Calculated properties

Pb3CdSe2Te2 in No. 166, -0.75% biaxial strain in the (11-20) plane; r²SCAN; calculated E_gap 0.77 eV
LaPtSbO6 in P312, -2.4% biaxial strain in the (10-10) plane; GGA-PBEsol; strain energy 9.476 meV/atom; average in-plane stress (tensile positive) -4.552 GPa